DFT results

With r²SCAN, we obtain for an O atom (bonded to 2 In and 1 Ga; 3.96 Å from the defect) at an O vacancy holding one H (charge +1; as H on metal; the missing O was bonded to 1 In, 1 Ga and 2 Zn; nearest metals Zn at 2.1 Å, Ga at 2.1 Å, In at 2.1 Å, Zn at 2.3 Å and Zn at 3.3 Å) in amorphous InGaZnO4 (remark: such values missed their lab check; a learned potential made the glass) a ¹⁷O NMR quadrupolar coupling parameter C_Q of 3.70 MHz and an asymmetry parameter of the nuclear quadrupole interaction of 0.20.
Calculations on an O atom (bonded to 4 In; 3.71 Å from the defect) at interstitial H (charge +1; as a hydroxyl; nearest metals In at 2.4 Å, In at 2.8 Å, Zn at 2.8 Å, In at 2.8 Å and In at 2.9 Å) in amorphous In-Ga-Zn oxide (In:Ga:Zn = 3:1:1) with LAK on r²SCAN geometries (remark: such values missed their lab check; a learned potential made the glass) yield a ¹⁷O NMR quadrupolar coupling parameter C_Q of 2.59 MHz.
With HSE06 on r²SCAN geometries, we obtain for an O atom (bonded to 3 In; 3.28 Å from the defect) at an O vacancy (charge 0; the missing O was bonded to 3 In; nearest metals In at 1.8 Å, In at 1.8 Å, In at 2.5 Å, In at 3.4 Å and In at 3.7 Å) in amorphous form of In2O3 (remark: such values missed their lab check; a learned potential made the glass) a ¹⁷O NMR quadrupolar coupling parameter C_Q of 4.49 MHz.
With r²SCAN, we obtain for an O atom (bonded to 1 In and 2 Ga at 1.83 to 2.12 Å) in a-InGaZnO (In:Ga:Zn = 2:1:1) (sample 2, generated by quenching, no defect introduced) (remark: such values missed their lab check; a learned potential made the glass) a ¹⁷O NMR quadrupolar coupling parameter C_Q of 3.87 MHz and an asymmetry parameter of the nuclear quadrupole interaction of 0.64.
With HSE06 on r²SCAN geometries, we obtain for an O atom (bonded to 2 In and 1 Ga at 1.84 to 2.36 Å) in a-InGaZnO (In:Ga:Zn = 5:1:6) (sample 3, generated by quenching, no defect introduced) (remark: such values missed their lab check; a learned potential made the glass) a ¹⁷O NMR quadrupolar coupling parameter C_Q of 4.93 MHz.
With r²SCAN, we obtain for an O atom (bonded to 4 Zn at 1.91 to 1.97 Å) in amorphous Ga-Zn-O with Ga:Zn = 1:5 (sample 1, generated by quenching, no defect introduced) (remark: such values missed their lab check; a learned potential made the glass) a ¹⁷O NMR quadrupolar coupling parameter C_Q of 0.92 MHz and an asymmetry parameter of the nuclear quadrupole interaction of 0.43.
With HSE06 on r²SCAN geometries, we obtain for an O atom (bonded to 1 In and 3 Zn at 1.94 to 2.21 Å) in a-InGaZnO (In:Ga:Zn = 1:1:2) (sample 2, generated by quenching, no defect introduced) (remark: such values missed their lab check; a learned potential made the glass; the sign means little, as η is near 1) a ¹⁷O NMR quadrupolar coupling parameter C_Q of -2.80 MHz.
With HSE06 on r²SCAN geometries, we obtain for an O atom (bonded to 1 In, 1 Ga and 2 Zn; 2.41 Å from the defect) at an O vacancy holding one H (charge -1; as H on metal; the missing O was bonded to 2 In, 1 Ga and 1 Zn; nearest metals In at 2.0 Å, Zn at 2.0 Å, Ga at 2.5 Å, In at 2.6 Å and Zn at 3.1 Å) in a-InGaZnO (In:Ga:Zn = 1:3:6) (remark: such values missed their lab check; a learned potential made the glass; the structure isn't a minimum in HSE06; metals trap two of the electrons, and in HSE06 such forms are almost never as stable as charge +1; includes a lasting rearrangement of the glass) a ¹⁷O NMR quadrupolar coupling parameter C_Q of -3.02 MHz.